A surface O atom (bonded to Si, and to Mo of the adsorbate; 0.5 Å below the adsorbate-free surface's top heavy atom) beside the adsorbed product of the step O-MoCl4* + NH3 → O-MoCl3(NH2)* + HCl (earlier: MoCl5 binds at O-H and loses Cl as HCl) on low-cristobalite SiO2 (101) facet terminated by single silanols at 4.9/nm² (surface concentration Γ = 0.61 nm⁻²) was studied in r2SCAN+rVV10 (remark: the product may have lower forms), where its bond length O-Si equals 1.66 Å and its bond length O-Mo (to the adsorbate) equals 1.80 Å.